Computed values

Compound & Symmetry & Functional & Result \\
\hline
CsCa$_{2}$BiO$_{5}$ & Immm & PBEsol & average electron effective mass 0.55 m_0 \\
Cs2BaCd2Te4 & C2/m & SevenNet-0 (machine-learned potential) & bulk modulus 14 GPa \\